formula  space group  method  remark  magnetic moment [μB per atom]
RbCsO  F4̄3m, no. 216  r²SCAN  -  0.00
Cu₄KSe₃  P4/mmm, no. 123  rev-vdW-DF2  -  0.00
IrLaSi₂  Cmcm, no. 63  r²SCAN  -  0.00
BiCaNa  F4̄3m, no. 216  HSE  -  0.00
Mg(ClO₃)₂·2H₂O  P2₁/c, no. 14  r2SCAN+rVV10  -  0.00
Lu2ScTe3  R-3  r²SCAN  -  0.00
Tl₂Cs₃Cl₅  I4/m, no. 87  r2SCAN+rVV10  -  0.00
GaBaSi  P6̄m2, no. 187  r²SCAN  -  0.00
Ta₂BaNaO₆  P6₃/mmc, no. 194  r²SCAN  -  0.00
RhKF₇  R3, no. 146  r²SCAN  -  0.33
PtK₂S₂  Immm, no. 71  r²SCAN  -  0.00
Ca4Mn3O7  C2/m  r2SCAN+U  -  0.00
CuMn₂Sr₂Sb₄  P4mm, no. 99  r²SCAN  -  0.00
Zn₂Be₃Ni₇  P4/mmm, no. 123  r²SCAN  -  0.00
Rh₂Ge₃Te₃  R3̄, no. 148  r²SCAN  -  0.00
IrLaSi  P6₃/mmc, no. 194  GGA-PBE  -  0.00
AgAuIr2O4  R-3m  vdW-DF3-opt2  -  0.00
elpasolite GaKCs₂F₆  -  HSE  -  0.00
Ta₂Fe₃Mn₃O₁₂  P1, no. 1  r²SCAN  -  0.05
TiZr₂P₂Br₂  R3̄m, no. 166  r2SCAN+rVV10  -  0.00
UNa₃F₈  I4/mmm, no. 139  r²SCAN  the magnetic order is undecided  0.08
Rb2Pt7  P-3m1  r²SCAN  -  0.00
ZnMnGe  Pnma, no. 62  r²SCAN  -  0.00
ZrGe  Fm-3m  GGA-PBE  -  0.00